Computed values

| formula | case | functional | remark | bond length Cl-Ge [Å] | bond length Cl-Al (to the adsorbate) [Å] |
|---|---|---|---|---|---|
| Si0.5Ge0.5(100)-(2×1):Cl with one Cl per dimer atom | surface Cl atom (bonded to Ge, and to Al of the adsorbate; 0.1 Å above the adsorbate-free surface's top heavy atom) beside reacted AlMe3 (split into C2H6AlCl (with Cl from the slab, on Cl) and CH3 (on Si)), coverage 0.82 per nm² | r²SCAN+rVV10 | one random arrangement of the alloy; other products may be lower | 2.27 | 2.41 |